Formula & Space group & Functional & Result \\
\hline
hexagonal Ca1 Mg1 Pt1 & P-62m, No. 189 & r2SCAN meta-GGA & elastic constant (C11) 106 GPa; elastic constant (C12) 43.1 GPa; elastic constant (C13) 53.6 GPa; elastic constant (C33) 102 GPa; elastic constant (C44) 40.7 GPa \\
tetragonal In4 Mg1 & I4/m, No. 87 & r2SCAN meta-GGA & mean Bader charge (Mg) 1.39 e; mean Bader charge (In) -0.35 e \\
monoclinic B2 Be2 Ca1 F1 Na1 O6 & Cc, No. 9 & r2SCAN meta-GGA & hole mass (along a) 2.6 m_e; hole mass (along b) 2.6 m_e \\
tetragonal Fe1 Mo1 Ni1 Pt1 & I-4m2, No. 119 & r2SCAN meta-GGA & resistivity times mean free path along worst axis 16.5 ×10⁻¹⁶ Ω m²; spin polarisation of current -9 % \\
monoclinic Ag2 Cs2 S1 Se1 & P2$_1$/m, No. 11 & r2SCAN+rVV10 & mean Bader charge (Cs) 0.80 e; mean Bader charge (Ag) 0.13 e; mean Bader charge (Se) -0.89 e; mean Bader charge (S) -0.98 e \\
K2UMoO6 & I4/mmm & r2SCAN+U & mean Bader basin volume (K) 16.8 Å³; mean Bader basin volume (U) 14.1 Å³; mean Bader basin volume (Mo) 10.5 Å³; mean Bader basin volume (O) 13.7 Å³ \\
Tl3UF8 & I4/mmm & r2SCAN+U & calculated least direct gap 1.52 eV; calculated band gap with spin-orbit coupling 1.21 eV \\
Ti3VMo & P21/m & r2SCAN meta-GGA & field gradient Vzz (V) 0.98 ×10²¹ V/m²; field gradient's asymmetry (V) 0.67; quadrupole coupling size (V) 1.23 MHz; highest NQR line (V) 0.251 MHz; field gradient Vzz (Mo) 1.06 ×10²¹ V/m²; field gradient's asymmetry (Mo) 0.41 \\
C9H18O5 & P21 & HSE06 hybrid DFT & calculated least direct gap 6.87 eV; calculated band gap with spin-orbit coupling 6.81 eV \\
orthorhombic Si1 Te3 & Pnma, No. 62 & r2SCAN+rVV10 & electrons per atom (filled shells, Si 3p) 2.5; electrons per atom (filled shells, Te 5s) 1.8; band centre from the Fermi level (filled shells, Te 5s) -11.26 eV; electrons per atom (filled shells, Te 5p) 4.1; band centre from the Fermi level (filled shells, Te 5p) -2.85 eV \\
Sr2NiScPO3 & P4/nmm & r2SCAN meta-GGA & shear modulus 55.6 GPa; Young's modulus 141 GPa; Poisson ratio 0.27; density 4.79 g/cm³; hydrostatic bulk modulus 101 GPa; universal anisotropy index 0.13 \\
Cr(SH)S & Pnma & r2SCAN meta-GGA & effective density of valence states at 300 K 2.8e+19 per cm³; distance to the next valence band of its spin 0.15 eV; distance to the valence top of the other spin 0.43 eV \\
Hf2TaAl & P4/mmm & r2SCAN meta-GGA & formation energy -0.2 eV per atom \\
NaBaCrF6 & P312 & r2SCAN+U shifted to the HSE06 gap & refractive index at long wavelengths 1.45; electronic permittivity 2.09; refractive index at 589 nm 1.45; birefringence at long wavelengths 0.002; birefringence at 589 nm 0.002; Abbe number 78 \\
monoclinic Cl8 Cr1 Np2 & C2/m, No. 12 & r2SCAN+U+rVV10 & mean electron effective mass 28.00 electron masses \\
monoclinic Ag4 Cl7 Cu1 & Cm, No. 8 & r2SCAN+U+rVV10 & formation energy -0.6 eV per atom \\